{"formula": "GeBi2Se2Te2", "sg": "R3m", "case": "ultrathin sheet, thickness of 2 layers", "xc": "rev-vdW-DF2", "remark": "doubtful", "work function Φ [eV]": 6.06}
{"formula": "Pt", "sg": "Fm-3m", "case": "Cd substituting for Pt, 1 in 27", "xc": "DFT-PBE", "energy of substitution [eV]": -0.69}
{"formula": "AlInPSb", "sg": "Pm", "xc": "DFT-PBE", "mean separation ⟨d⟩ between phosphorus and its 4 closest neighbors [Å]": 2.542}
{"formula": "Hg2Mg5ZnS4Se4", "sg": "P1", "xc": "DFT-PBE", "density [g/cm^3]": 4.221, "average nearest-neighbor distance [Å]": 2.486, "lattice parameter along the a axis [Å]": 7.200, "cell length b [Å]": 8.305, "lattice constant c [Å]": 8.305, "mean separation ⟨d⟩ between zinc and its 4 closest neighbors [Å]": 2.436}
{"formula": "LaSbO4", "sg": "Pbcn", "xc": "DFT-PBEsol", "lowest zone-centre optic mode frequency (negative when imaginary) [cm^-1]": 46.42}
{"formula": "Lu2Y2La2O9", "sg": "P3m1", "case": "neutral copper interstitial defect (Cu_i), 45 atoms/cell", "xc": "DFT-PBE", "remark": "doubtful: the moment doesn't fit the electron count, so bands are partly filled on this k-mesh", "computed largest gap near E_F [eV]": 1.545, "computed ε(lowest unoccupied) − ε(highest occupied) [eV]": 0.000}
{"formula": "Zn2TeS", "sg": "P-4m2", "xc": "Stillinger-Weber (force field)", "average volume per atom [Å³ per atom]": 24.2}
{"formula": "BiNbLi2O6", "sg": "R-3", "xc": "DFT-PBE", "computed largest gap near E_F [eV]": 1.492, "computed ε(lowest unoccupied) − ε(highest occupied) [eV]": 1.492}